Simulation summary

Task: estimate the r2SCAN+rVV10 shifted to the HSE06 gap result for C₁₀H₈N₂O₅ in Ima2.
Answer: calculated energy difference ΔE (absorption onset minus band gap) 0.61 eV, absorption threshold for vertical transitions at α = 10 μm⁻¹ 4.35 eV, α at 589 nm (direct transitions only) 0.090 per μm and photovoltaic efficiency limit of a 0.5 μm film from direct optical transitions 9.1 %

Q: What does r²SCAN give for Ba₅La₃Ga₄O₁₆ in P1?
A: The g(E_F) is 0.43 per eV per atom.

Q: What does r²SCAN give for LaNi₄ZnGa₂ in R-3m?
A: The g(E_F) is 0.52 per eV per atom.

Task: estimate the r²SCAN result for Sr₅Zn₂Bi in I4/mcm.
Answer: shortest Zn–Zn distance 2.59 Å, shortest Sr–Zn bond length 3.36 Å and shortest Sr–Bi bond length 3.58 Å

Task: estimate the r2SCAN+U shifted to the HSE06 gap result for Sn₅W₈O₂₂ in P6₃/m.
Answer: zero-frequency electronic refractive index 2.63, ε_∞ 6.90, real part of the complex refractive index at 589 nm 2.91, long-wavelength birefringence 0.019, 589 nm birefringence 0.023 and absorption threshold for vertical transitions at α = 1 μm⁻¹ 2.47 eV

Task: estimate the r²SCAN result for Rh2Pt3Cu in P4/mmm.
Answer: resistivity–mean free path product along the worst axis 10.1 ×10⁻¹⁶ Ω m²

Task: estimate the r²SCAN result for Ti₂Cr₃Si in P6₃/mmc.
Answer: bulk elastic modulus 200 GPa

Task: estimate the r2SCAN+rVV10 result for PdC₁₀N₂H₁₀Cl₄ in C2/m.
Answer: number of electrons in occupied 2p states per N atom 3.2, DOS-weighted average of E − E_VBM over occupied N 2p states -7.39 eV, number of electrons in occupied 1s states per H atom 0.6, DOS-weighted average of E − E_VBM over occupied H 1s states -7.02 eV, number of electrons in occupied 4d states per Pd atom 8.8 and DOS-weighted average of E − E_VBM over occupied Pd 4d states -1.35 eV

Q: What does r2SCAN+U+rVV10 give for KYCuBr₆ in C2?
A: The E above hull is 56 meV/atom and the ρ is 3.81 g cm⁻³.

Task: estimate the HSE06 result for AgSbS3 in R-3.
Answer: calculated smallest direct band-gap energy E_g,dir 1.05 eV, calculated SOC-corrected band gap 0.98 eV and calculated lowest direct bandgap including spin-orbit interaction 1.03 eV

Q: What does r²SCAN give for Cr₄PtGa₁₇ in F-43m?
A: The formation energy from the elements is -0.14 eV atom⁻¹.

Task: estimate the r2SCAN+rVV10 shifted to the HSE06 gap result for C₅H₆O₄Zn in P2/c.
Answer: index of refraction at 589 nm along a principal axis tilted 41° from a 1.58, n (E ∥ b, λ = 589 nm) 1.64 and RI at 589 nm (40° from the c axis) 1.67

Task: estimate the r²SCAN result for Mg₅PdAu₆ in Immm.
Answer: spectral reflectance R(λ) at 450 nm 73 %, spectral reflectance R(λ) at 550 nm 76 %, spectral reflectance R(λ) at 633 nm 75 % and spectral reflectance R(λ) at 650 nm 76 %

Task: estimate the r2SCAN+rVV10 result for TlHgSbTe₃ in Cmc2₁.
Answer: DOS-weighted average of E − E_VBM over occupied Sb 5s states -8.87 eV, number of electrons in occupied 5p states per Sb atom 2.7, number of electrons in occupied 5s states per Te atom 1.9, DOS-weighted average of E − E_VBM over occupied Te 5s states -10.98 eV, number of electrons in occupied 5p states per Te atom 4.4 and DOS-weighted average of E − E_VBM over occupied Te 5p states -2.34 eV

Q: What does r²SCAN give for CaZn9Al2 in I41/amd?
A: The lightness (L*) is 89, the a* is 0.00, the CIELAB b* is -1 and the C* (CIELAB color) is 1.

Q: What does r²SCAN give for KLi₃Pa₂S₆ in C2/m?
A: The average electron effective mass is 18.00 m_e.

Q: What does r2SCAN+rVV10 give for Rb3AuSe2 in R-3c?
A: The average QTAIM atomic volume of Rb is 31.2 Å^3, the average QTAIM atomic volume of Au is 38.3 Å^3 and the average QTAIM atomic volume of Se is 45.0 Å^3.

Task: estimate the r²SCAN result for SrMg₂Sn₂ in I4/mmm (remark: metallic, and in good metals electrons carry most of the heat).
Answer: electronic thermal conductivity LσT at 300 K (Wiedemann–Franz) 15 W m⁻¹ K⁻¹, Pugh's ratio B/G 1.80, compressional wave velocity 4.10 km/s, sound velocity v_T (shear mode) 2.31 km/s, average elastic wave velocity v_m 2.57 km/s, Debye temperature 252 K and minimum phonon thermal conductivity 0.52 W m⁻¹ K⁻¹

Task: estimate the r²SCAN result for Ca₃C₃Se in P1.
Answer: electron mass 6° off the [01−1] direction 0.41 m_e, electron mass 12° off the [1−1−1] direction 0.76 m_e and m_n* at 30° to the bc-plane normal 2.0 m_e

Q: What does r²SCAN give for SrPd₃Au₉ in C2/m?
A: The interband contribution to ε_2 at 0.5 eV is 53, the interband contribution to ε_2 at 0.75 eV is 44, the interband contribution to ε_2 at 1 eV is 37, the interband contribution to ε_2 at 1.25 eV is 25, the interband contribution to ε_2 at 1.5 eV is 19 and the interband contribution to ε_2 at 2 eV is 14.

Task: estimate the r²SCAN result for V3Ga2C in P4132.
Answer: g(E_F) 0.46 per eV per atom

Task: estimate the r²SCAN result for Li₄Cd in C2/m.
Answer: bare plasma frequency ω_pl 6.33 eV, √⟨v_F²⟩ 8.59 ×10⁵ m/s, resistivity–mean free path product (ρλ) 10.9 ×10⁻¹⁶ Ω m², minimum plasma frequency 6.26 eV, maximum Drude plasma frequency 6.46 eV and ρ_0λ along the best axis 10.4 ×10⁻¹⁶ Ω m²

Q: What does r²SCAN give for Mg₅Pd₄Pt in P4/mmm?
A: The shortest Mg–Pt bond length is 2.72 Å and the shortest Mg–Pd bond length is 2.73 Å.

Task: estimate the r²SCAN result for TaNb₂W₂ in Cmcm.
Answer: volume-normalised absorption cross-section of a small spherical particle in water over 400–700 nm 12 μm²/μm³ and volume-normalised absorption cross-section of a small spherical particle in water over 700–1350 nm 4.7 μm²/μm³